Calculated properties

## InGaZnO₄ (amorphous), reaction Zn-O + CH3OH → Zn-OCH3 + H-O of one molecule with one Zn-O bond, product, at a typical 1.95 Å Zn–O bond, attacked Zn bonded to 4 O, leaving O to 2 Zn and 2 In at 93°, 93° and 127° to the bond
r²SCAN+rVV10 results
remark: a learned potential made the glass; other bonds change too; the molecule falls apart with no barrier; the attacked bond doesn't fully break
distance from the attacked Zn to the leaving O: 2.04 Å
distance from the attacked Zn to the molecule's O: 2.07 Å
distance from the molecule's O to the transferred H: 3.35 Å
distance from the leaving O to the transferred H: 1.01 Å